DFT results

HSE run on SiO2/4H-SiC structure with polar interfaces, Si atom (bonded to 4 C at 1.86 to 1.89 Å; 2.5 Å from the defect's centre; 1.4 Å into the 4H-SiC from the interface at the C face (000-1) of 4H-SiC) at a C dangling bond (backed by three Si) with added NH2 (charge 0; 0.6 Å into the amorphous SiO2 from the interface at the C face (000-1) of 4H-SiC) in a stack (remark: one small model of the interface) finished: q_Si (IAO, ground state) = 1.06 e
r²SCAN run on amorphous In-Ga-Zn oxide (In:Ga:Zn = 5:1:6), O vacancy holding one H (charge 0; as H on metal; the missing O was bonded to 1 In, 1 Ga and 2 Zn; nearest metals Ga at 1.6 Å, In at 2.0 Å, Zn at 2.6 Å, Zn at 2.7 Å and Zn at 2.7 Å) (remark: not checked against measurements; a learned potential made the glass; it may ionize in a larger cell; this form is never the stable one in HSE06) finished: standard deviation of the full EPR spectrum due to In, Ga and H hyperfine splittings = 176.8 mT, overall ESR hyperfine broadening from In, Ga and H nuclei (standard deviation σ, single dominant nucleus excluded) = 49.7 mT, effective fraction of the ~160-atom cell over which the spin is delocalised (participation ratio) = 0.068
ωB97M-V//r2SCAN+rVV10 run on solid CaO in Fm-3m, etch reaction CaO(s) + 2 CH3OH(g) → Ca(OCH3)2(g) + H2O(g) (remark: only r2SCAN+rVV10 has a lab check's verdict) finished: net reaction energy per atom removed = 2.80 eV
r²SCAN run on an O vacancy with added H near the interface of monoclinic HfO2(001) on amorphous SiO2, 2.5 Å into the monoclinic HfO2 from interface 1 (remark: one site in one model; a nearby site is lower; a lower state of another sort isn't counted; not checked against measurements) finished: binding energy (positive if bound) relative to interstitial H 4.7 Å into the monoclinic HfO2 (Fermi level at mid-gap of monoclinic HfO2) = 1.31 eV